{"formula": "MgHf3N4", "sg": "No. 166", "xc": "r2SCAN", "density [g/cm³]": 11.22, "energy above competing phases [meV/atom]": 52, "cohesive energy [eV/atom]": 6.77, "states at Fermi level [per eV per atom]": 0.20}
{"formula": "CaMg14VO16", "sg": "No. 123", "xc": "r²SCAN+U", "bulk modulus [GPa]": 162}